Calculated properties

| Compound | Functional | Remark | D(0 K) [eV] |
|---|---|---|---|
| gas-phase dissociation Nb(O)Me⁻ → NbO + CH3⁻ | ωB97M-V//ωB97X-D3(BJ) | not checked against measurements; a ground state's spin is unsure | 3.56 |
| dissociation of gaseous Rh(SiH3)(CO)3⁻ into Rh(SiH3)(CO)2⁻ and CO | ωB97M-V//ωB97X-D3(BJ) | not checked against measurements | 1.23 |
| gas-phase dissociation Rh(EtCp)(CO)⁻ → Rh(CO)⁻ + EtCp | ωB97M-V//ωB97X-D3(BJ) | not checked against measurements | 3.41 |
| gas-phase dissociation HfCl3(SMe)⁻ → HfCl2(SMe) + Cl⁻ | ωB97M-V//ωB97X-D3(BJ) | not checked against measurements | 2.79 |
| I⁻ formation from gas-phase SiFBrI2⁻ by neutral loss of SiFBrI | ωB97M-V//ωB97X-D3(BJ) | not checked against measurements | 1.62 |
| gas-phase dissociation MoO2Cl(OEt)⁻ → MoO2Cl + OEt⁻ | ωB97M-V//ωB97X-D3(BJ) | not checked against measurements | 4.59 |
| dissociation of gaseous RuF3(NH2)⁻ into RuF3⁻ and NH2 | ωB97M-V//ωB97X-D3(BJ) | not checked against measurements | 2.90 |
| the gas-phase dissociation SbCl2Br⁻ → SbCl2⁻ + Br | ωB97M-V//ωB97X-D3(BJ) | not checked against measurements; a ground state's spin is unsure | 2.75 |
| gas-phase dissociation Si(nBu)F3⁻ → Si(nBu)F2⁻ + F | ωB97M-V//ωB97X-D3(BJ) | not checked against measurements; the ion is at best metastable; a dipole-bound anion wouldn't show in this basis | 4.40 |
| gas-phase dissociation Sn(OtBu)2⁺ → Sn(OtBu) + OtBu⁺ (rearranged) | ωB97M-V//ωB97X-D3(BJ) | not checked against measurements | 0.96 |
| gas-phase dissociation Se(tBu)Cl⁻ → SeCl + tBu⁻ | ωB97M-V//ωB97X-D3(BJ) | not checked against measurements | 4.09 |
| gas-phase dissociation SiBr(NMe2)3⁻ → SiBr(NMe2)2 + NMe2⁻ | ωB97M-V//ωB97X-D3(BJ) | not checked against measurements; the ion is at best metastable; a dipole-bound anion wouldn't show in this basis | 3.06 |